reaction Mo((CH3)3CN)* → Mo(CH3C(CH2)(CH3)N)* + H* on Si-terminated tetragonal MoSi2(112)
functional: harmonic transition-state theory on r²SCAN+rVV10//rev-vdW-DF2
remark: the same calculation in rev-vdW-DF2 missed its lab check on barriers; the barrier may be too low, as DFT didn't follow the whole path
log10 k_fwd (s⁻¹) at 200 °C: 1.9
log10 k_fwd (s⁻¹) at 300 °C: 3.7
log10 k_fwd (s⁻¹) at 400 °C: 5.0
log₁₀(k_−1/s⁻¹), reverse step, per site with θ = 1 for each reacting adsorbate, T = 300 °C: 3.2

elementary step W(C2H5)F2* + * → WF2* + C2H5* on W(110)
functional: harmonic transition-state theory on r²SCAN+rVV10//rev-vdW-DF2
remark: the same calculation in rev-vdW-DF2 missed its lab check on barriers
log10 k_fwd (s⁻¹) at 200 °C: 7.0
log10 k_fwd (s⁻¹) at 300 °C: 8.1
log10 k_fwd (s⁻¹) at 400 °C: 8.8
log₁₀(k_−1/s⁻¹), reverse step, per site with θ = 1 for each reacting adsorbate, T = 300 °C: 4.2

the reaction cyclo[CH2CH2CH2CH2CHCH]* → cyclo[CH2CH2CH2CHCHCH]* + H* on Ir(211)
functional: harmonic transition-state theory on r²SCAN+rVV10//rev-vdW-DF2
remark: the same calculation in rev-vdW-DF2 missed its lab check on barriers
log10 k_fwd (s⁻¹) at 200 °C: 11.9
log10 k_fwd (s⁻¹) at 300 °C: 12.1
log10 k_fwd (s⁻¹) at 400 °C: 12.2
log₁₀(k_−1/s⁻¹), reverse step, per site with θ = 1 for each reacting adsorbate, T = 300 °C: 2.2
log10 of the reaction probability per gas-surface collision at 300 °C: 0.0

surface reaction CHC_ads → CH_ads + C_ads at the Al-terminated (100) surface of RuAl
functional: harmonic transition-state theory on rev-vdW-DF2
remark: this method missed its lab check on barriers
log10 k_fwd (s⁻¹) at 200 °C: -5.0
log10 k_fwd (s⁻¹) at 300 °C: -1.9
log10 k_fwd (s⁻¹) at 400 °C: 0.3
log₁₀(k_−1/s⁻¹), reverse step, per site with θ = 1 for each reacting adsorbate, T = 300 °C: 5.3

elementary step CHCCHC_ad → 2 CHC_ad on Ru(0001) with an O precoverage of 3.9 × 10¹⁴ atoms/cm², cell cross-section 1.02 nm^2
functional: harmonic transition-state theory on RPBE//rev-vdW-DF2
remark: the layer rearranges into a higher form than its reference, and a lower one may exist
log10 k_fwd (s⁻¹) at 200 °C: -2.5
log10 k_fwd (s⁻¹) at 300 °C: 0.3
log10 k_fwd (s⁻¹) at 400 °C: 2.4
log₁₀(k_−1/s⁻¹), reverse step, per site with θ = 1 for each reacting adsorbate, T = 300 °C: 3.5

the reaction cyclo[C(CH2CH3)(SiH)CHCHCHCH]* → (EtCp)* + SiH* on Ni/Si-terminated NiSi(010) (axes b < a < c)
functional: harmonic transition-state theory on rev-vdW-DF2
remark: this method missed its lab check on barriers
log10 k_fwd (s⁻¹) at 200 °C: 5.9
log10 k_fwd (s⁻¹) at 300 °C: 7.2
log10 k_fwd (s⁻¹) at 400 °C: 8.1
log₁₀(k_−1/s⁻¹), reverse step, per site with θ = 1 for each reacting adsorbate, T = 300 °C: 3.2

dissociation step Mo(NH)(OH)Cl(ad) → Mo(OH)Cl(ad) + NH(ad) on β-Mo2N(001) with mixed Mo/N termination
functional: harmonic transition-state theory on rev-vdW-DF2
remark: this method missed its lab check on barriers; a much lower path may exist
log10 k_fwd (s⁻¹) at 200 °C: -0.6
log10 k_fwd (s⁻¹) at 300 °C: 1.6
log10 k_fwd (s⁻¹) at 400 °C: 3.3
log₁₀(k_−1/s⁻¹), reverse step, per site with θ = 1 for each reacting adsorbate, T = 300 °C: 2.0

reaction of adsorbed TaNF2 with adsorbed H to form adsorbed TaNF and HF on the N-terminated (10-11) surface of ε-TaN
functional: harmonic transition-state theory on rev-vdW-DF2
remark: this method missed its lab check on barriers; the saddle is only one stage's, and another may be higher; freeing the products takes more than this barrier; DFT didn't follow the whole path; a reactant or product has no intact minimum
log₁₀(k1/s⁻¹), forward step, per site with θ = 1 for each adsorbed reactant, T = 200 °C: -19.0
log₁₀(k1/s⁻¹), forward step, per site with θ = 1 for each adsorbed reactant, T = 300 °C: -13.1
log₁₀(k1/s⁻¹), forward step, per site with θ = 1 for each adsorbed reactant, T = 400 °C: -8.9

surface reaction Al(CH3)_ad → Al_ad + CH3_ad on Mo(321)
functional: harmonic transition-state theory on rev-vdW-DF2
remark: this method missed its lab check on barriers
log10 k_fwd (s⁻¹) at 200 °C: 11.6
log10 k_fwd (s⁻¹) at 300 °C: 11.8
log10 k_fwd (s⁻¹) at 400 °C: 11.9
log₁₀(k_−1/s⁻¹), reverse step, per site with θ = 1 for each reacting adsorbate, T = 300 °C: 7.4

surface reaction Al(CH3)2Cl2(ads) + Ti(CH3)Cl2(ads) → Ti(CH3)2Cl2(ads) + Al(CH3)Cl2(ads) on Al-terminated Al3Ti(110)
functional: harmonic transition-state theory on rev-vdW-DF2
remark: this method missed its lab check on barriers; close to its periodic image, so may depend on the cell's size; only an estimate, as no saddle converged
log₁₀(k1/s⁻¹), forward step, per site with θ = 1 for each adsorbed reactant, T = 200 °C: 3.5
log₁₀(k1/s⁻¹), forward step, per site with θ = 1 for each adsorbed reactant, T = 300 °C: 4.8
log₁₀(k1/s⁻¹), forward step, per site with θ = 1 for each adsorbed reactant, T = 400 °C: 5.8
log₁₀(k_−1/s⁻¹), reverse step, per site with θ = 1 for each reacting adsorbate, T = 300 °C: 0.5

the reaction SiFCH3* → SiCH3* + F* on Ru/Si-terminated CsCl-type RuSi(110)
functional: harmonic transition-state theory on RPBE//rev-vdW-DF2
remark: no saddle, and the path may rise further
log10 k_fwd (s⁻¹) at 200 °C: 5.9
log10 k_fwd (s⁻¹) at 300 °C: 7.1
log10 k_fwd (s⁻¹) at 400 °C: 7.9
log₁₀(k_−1/s⁻¹), reverse step, per site with θ = 1 for each reacting adsorbate, T = 300 °C: 12.0

dissociation of adsorbed SiICH2CHCH2 into adsorbed CH2CHCH2 and SiI on the Si-terminated CoSi2(111) surface
functional: harmonic transition-state theory on r²SCAN+rVV10//rev-vdW-DF2
remark: the same calculation in rev-vdW-DF2 missed its lab check on barriers
log10 k_fwd (s⁻¹) at 200 °C: -0.6
log10 k_fwd (s⁻¹) at 300 °C: 1.9
log10 k_fwd (s⁻¹) at 400 °C: 3.6
log₁₀(k_−1/s⁻¹), reverse step, per site with θ = 1 for each reacting adsorbate, T = 300 °C: -0.2

breakup of a C6 chain into 2 CCC units (all species adsorbed) on the (111) face of rhodium, chain-C6: a chain of bare carbon atoms
functional: harmonic transition-state theory on r²SCAN+rVV10//rev-vdW-DF2
remark: the same calculation in rev-vdW-DF2 missed its lab check on barriers; the surface itself rearranges; the slab's lower magnetic state isn't used
log10 k_fwd (s⁻¹) at 200 °C: -5.1
log10 k_fwd (s⁻¹) at 300 °C: -2.1
log10 k_fwd (s⁻¹) at 400 °C: 0.0
log₁₀(k_−1/s⁻¹), reverse step, per site with θ = 1 for each reacting adsorbate, T = 300 °C: -0.5

the reaction AlFI* → AlF* + I* on Al/Co-terminated CoAl(110)
functional: harmonic transition-state theory on RPBE//rev-vdW-DF2
remark: a bond is so stretched that an adsorbate may be little more than its pieces
log10 k_fwd (s⁻¹) at 200 °C: 10.9
log10 k_fwd (s⁻¹) at 300 °C: 11.2
log10 k_fwd (s⁻¹) at 400 °C: 11.5

SiCl3N(C(CH3)(NCH3))(CH3)* → Me-amd* + SiCl3* on the Si-terminated NiSi2(111) surface, Me-amd: N,N'-dimethylacetamidinate
functional: harmonic transition-state theory on optB88-vdW//rev-vdW-DF2
remark: the same calculation in rev-vdW-DF2 missed its lab check on barriers; a lower, chelated state may have been missed; only an estimate, as no saddle converged
log10 k_fwd (s⁻¹) at 200 °C: 3.6
log10 k_fwd (s⁻¹) at 300 °C: 5.3
log10 k_fwd (s⁻¹) at 400 °C: 6.5

surface reaction TaF5(ads) + AlI2(ads) → TaF4(ads) + AlFI2(ads) on Al-terminated Al3Ta(110)
functional: harmonic transition-state theory on r²SCAN+rVV10//rev-vdW-DF2
remark: the same calculation in rev-vdW-DF2 missed its lab check on barriers
log₁₀(k1/s⁻¹), forward step, per site with θ = 1 for each adsorbed reactant, T = 200 °C: 11.7
log₁₀(k1/s⁻¹), forward step, per site with θ = 1 for each adsorbed reactant, T = 300 °C: 11.9
log₁₀(k1/s⁻¹), forward step, per site with θ = 1 for each adsorbed reactant, T = 400 °C: 12.1
log₁₀(k_−1/s⁻¹), reverse step, per site with θ = 1 for each reacting adsorbate, T = 300 °C: 4.7

SiIN(CH3)2* dissociation into SiN(CH3)2* and I* on the Si-terminated C49-TiSi2(021) surface (a < c < b)
functional: harmonic transition-state theory on optB88-vdW//rev-vdW-DF2
remark: the same calculation in rev-vdW-DF2 missed its lab check on barriers
log10 k_fwd (s⁻¹) at 200 °C: 11.2
log10 k_fwd (s⁻¹) at 300 °C: 11.7
log10 k_fwd (s⁻¹) at 400 °C: 12.1
log₁₀(k_−1/s⁻¹), reverse step, per site with θ = 1 for each reacting adsorbate, T = 300 °C: 5.2

reaction Ti(CH3CH(CH3)O)(NH2)* → Ti(CH3CH(CH3)OH)(NH)* on N/Ti-terminated TiN(100)
functional: harmonic transition-state theory on RPBE//rev-vdW-DF2
log10 k_fwd (s⁻¹) at 200 °C: -9.2
log10 k_fwd (s⁻¹) at 300 °C: -5.2
log10 k_fwd (s⁻¹) at 400 °C: -2.5
log10(k_−1/s⁻¹), reverse step, T = 300 °C: 10.1

the reaction chain-C6* → 2 CCC* on Al/Ir-terminated IrAl(110), chain-C6: a chain of bare carbon atoms
functional: harmonic transition-state theory on r²SCAN+rVV10//rev-vdW-DF2
remark: the same calculation in rev-vdW-DF2 missed its lab check on barriers
log10 k_fwd (s⁻¹) at 200 °C: -6.1
log10 k_fwd (s⁻¹) at 300 °C: -2.9
log10 k_fwd (s⁻¹) at 400 °C: -0.6
log₁₀(k_−1/s⁻¹), reverse step, per site with θ = 1 for each reacting adsorbate, T = 300 °C: 3.1

the reaction SiCl2CH3* → CH3* + SiCl2* on Si-terminated MnP-type RhSi(011) (axes b < a < c)
functional: harmonic transition-state theory on RPBE//rev-vdW-DF2
log10 k_fwd (s⁻¹) at 200 °C: 3.7
log10 k_fwd (s⁻¹) at 300 °C: 5.2
log10 k_fwd (s⁻¹) at 400 °C: 6.3
log₁₀(k_−1/s⁻¹), reverse step, per site with θ = 1 for each reacting adsorbate, T = 300 °C: 0.4

CHCHN(ads) → CCHN(ads) + H(ads) on NiAl(110) with mixed Al/Ni termination
functional: harmonic transition-state theory on r²SCAN+rVV10//rev-vdW-DF2
remark: the same calculation in rev-vdW-DF2 missed its lab check on barriers
log10 k_fwd (s⁻¹) at 200 °C: 3.6
log10 k_fwd (s⁻¹) at 300 °C: 5.3
log10 k_fwd (s⁻¹) at 400 °C: 6.4
log₁₀(k_−1/s⁻¹), reverse step, per site with θ = 1 for each reacting adsorbate, T = 300 °C: 8.1

reaction Al(Me-amd)(CH3)2* → Al(Me-amd)(CH3)* + CH3* on Al-terminated θ-CuAl2(001), Me-amd: N,N'-dimethylacetamidinate
functional: harmonic transition-state theory on r²SCAN+rVV10//rev-vdW-DF2
remark: the same calculation in rev-vdW-DF2 missed its lab check on barriers; no saddle, as the path falls straight to the products
log10 k_fwd (s⁻¹) at 200 °C: 9.1
log10 k_fwd (s⁻¹) at 300 °C: 9.5
log10 k_fwd (s⁻¹) at 400 °C: 9.8
log₁₀(k_−1/s⁻¹), reverse step, per site with θ = 1 for each reacting adsorbate, T = 300 °C: 9.7
log10 of the reaction probability per gas-surface collision at 300 °C: 0.0

the reaction NO* → N* + O* on Si-terminated tetragonal WSi2(112)
functional: harmonic transition-state theory on RPBE//rev-vdW-DF2
remark: the surface itself rearranges
log10 k_fwd (s⁻¹) at 200 °C: 11.5
log10 k_fwd (s⁻¹) at 300 °C: 11.8
log10 k_fwd (s⁻¹) at 400 °C: 12.0
log₁₀(k_−1/s⁻¹), reverse step, per site with θ = 1 for each reacting adsorbate, T = 300 °C: -10.3

reaction CH3N(CH2)CH3(a) → CH3N(CH)CH3(a) + H(a) on δ-Ni2Si(100), Ni termination, b < a < c axis convention
functional: harmonic transition-state theory on RPBE//rev-vdW-DF2
log10 k_fwd (s⁻¹) at 200 °C: 4.0
log10 k_fwd (s⁻¹) at 300 °C: 5.6
log10 k_fwd (s⁻¹) at 400 °C: 6.7
log₁₀(k_−1/s⁻¹), reverse step, per site with θ = 1 for each reacting adsorbate, T = 300 °C: 4.9

reaction AlCpI2* → AlCpI* + I* on Al/Sc-terminated Al3Sc(111)
functional: harmonic transition-state theory on r²SCAN+rVV10//rev-vdW-DF2
remark: the same calculation in rev-vdW-DF2 missed its lab check on barriers
log10 k_fwd (s⁻¹) at 200 °C: 11.2
log10 k_fwd (s⁻¹) at 300 °C: 11.5
log10 k_fwd (s⁻¹) at 400 °C: 11.6
log₁₀(k_−1/s⁻¹), reverse step, per site with θ = 1 for each reacting adsorbate, T = 300 °C: 9.7
log10 of the reaction probability per gas-surface collision at 300 °C: 0.0

decomposition of surface-bound C2H2 to 2 surface-bound CH fragments on the Co(0001) facet
functional: harmonic transition-state theory on RPBE//rev-vdW-DF2
log10 k_fwd (s⁻¹) at 200 °C: 0.0
log10 k_fwd (s⁻¹) at 300 °C: 2.4
log10 k_fwd (s⁻¹) at 400 °C: 4.0
log₁₀(k_−1/s⁻¹), reverse step, per site with θ = 1 for each reacting adsorbate, T = 300 °C: 6.7
log10 of the reaction probability per gas-surface collision at 300 °C: 0.0

AlCl(a) → Al(a) + Cl(a) dissociation step on the Cu(111) facet
functional: harmonic transition-state theory on RPBE//rev-vdW-DF2
log10 k_fwd (s⁻¹) at 200 °C: -1.8
log10 k_fwd (s⁻¹) at 300 °C: 0.7
log10 k_fwd (s⁻¹) at 400 °C: 2.5
log₁₀(k_−1/s⁻¹), reverse step, per site with θ = 1 for each reacting adsorbate, T = 300 °C: 12.4
log10 of the reaction probability per gas-surface collision at 300 °C: -0.2

dissociation of adsorbed Ta(CH3O)4 into adsorbed Ta(CH3O)3 and CH3O on the Si-terminated TaSi2(10-12) surface
functional: harmonic transition-state theory on optB88-vdW//rev-vdW-DF2
remark: the same calculation in rev-vdW-DF2 missed its lab check on barriers
log10 k_fwd (s⁻¹) at 200 °C: 3.5
log10 k_fwd (s⁻¹) at 300 °C: 4.9
log10 k_fwd (s⁻¹) at 400 °C: 5.8